First-principles data

Crystal; Case; Theory; Remark; Minimum segregation energy over all sites, relative to a substitutional site in bulk Cu (negative if bound) [eV]
In at the Σ5 (310)[001] symmetric tilt grain boundary in fcc Cu; one solute atom per 0.81 nm²; DFT (r2SCAN); this method missed its lab check; -1.05